Ta [Im-3m] (in compression along [110], other stresses relaxed) was studied in RPBE (remark: not checked against measurements), where its ideal compressive strength (first maximum of the true stress) equals 12.4 GPa and its engineering compression strain ε_peak corresponding to the peak stress equals 10.9 %.

Ge [Fd-3m] (in compression along [111], other stresses relaxed) was studied in PBEsol (remark: not checked against measurements), where its ideal compressive strength (first maximum of the true stress) equals 17.0 GPa and its engineering compression strain ε_peak corresponding to the peak stress equals 15 %.

Within r2SCAN, gallium arsenide [F-43m, #216] (under uniaxial compression along [100], all other stress components relaxed) (remark: not checked against measurements) is found to have an ideal compressive strength (first maximum of the true stress) of 9.64 GPa, an engineering compression strain ε_peak corresponding to the peak stress of 20 % and an ideal strength normalized by Young's modulus of 0.112.

hafnia [P21/c, #14] (baddeleyite, a < b < c, β = 100°, compressive load ∥ [100], other σ_ij = 0) was studied in PBEsol (remark: not checked against measurements), where its ideal compressive strength (first maximum of the true stress) equals 15.5 GPa and its engineering compression strain ε_peak corresponding to the peak stress equals 12 %.

Within RPBE, ruthenium aluminide [Pm-3m, #221] (under uniaxial compression along [110], all other stress components relaxed) (remark: not checked against measurements; in r2SCAN an instability sets in before the peak) is found to have an ideal compressive strength (first maximum of the true stress) of 32.8 GPa and an engineering compression strain ε_peak corresponding to the peak stress of 14 %.

nickel monoaluminide [Pm-3m, #221] (under uniaxial compression along [110], all other stress components relaxed) was studied in RPBE (remark: not checked against measurements), where its ideal compressive strength (first maximum of the true stress) equals 14.3 GPa and its engineering compression strain ε_peak corresponding to the peak stress equals 13 %.

silicon nitride [P63/m, #176] (β-Si3N4 structure, uniaxial compression along [2-1-10], all other stress components relaxed) was studied in PBEsol (remark: not checked against measurements; the functionals may not fail in the same way), where its ideal compressive strength (first maximum of the true stress) equals 29.1 GPa and its engineering compression strain ε_peak corresponding to the peak stress equals 12 %.

molybdenum disilicide [I4/mmm, #139] (C11b-type structure, compressive loading in the [100] direction, uniaxial stress state) was studied in RPBE (remark: not checked against measurements; in r2SCAN an instability sets in before the peak), where its ideal compressive strength (first maximum of the true stress) equals 50.5 GPa and its engineering compression strain ε_peak corresponding to the peak stress equals 15 %.

Within RPBE, WSi2 [I4/mmm] (C11b structure, in compression along [110], other stresses relaxed) (remark: not checked against measurements; in r2SCAN an instability sets in before the peak) is found to have an ideal compressive strength (first maximum of the true stress) of 88.7 GPa and an engineering compression strain ε_peak corresponding to the peak stress of 17.2 %.

nickel monosilicide [Pnma, #62] (isostructural with MnP, b axis shortest and c longest, compressed in the [001] direction and otherwise free to deform) was studied in r2SCAN (remark: not checked against measurements; the functionals may not fail in the same way; not well converged with the k-mesh, so an early peak may not be real), where its ideal compressive strength (first maximum of the true stress) equals 9.94 GPa, its engineering compression strain ε_peak corresponding to the peak stress equals 8 % and its ideal strength normalized by Young's modulus equals 0.066.

lithium niobate [R3c, #161] (LiNbO3 prototype, [2-1-10] compression, all other stresses zero) was studied in r2SCAN (remark: not checked against measurements), where its ideal compressive strength (first maximum of the true stress) equals 21.2 GPa, its engineering compression strain ε_peak corresponding to the peak stress equals 14 % and its ideal strength normalized by Young's modulus equals 0.121.